Calculated properties

## LiMgAuSn (space group #216)
GGA-PBE results
calculated density: 7.53 g/cm³
E_coh: 2.71 eV/atom
electronic density of states at the Fermi level N(E_F): 0.34 per eV per atom

## KMo2F6 (space group I4/mmm)
r2SCAN+U results
magnetic moment per atom: 0.00 μB per atom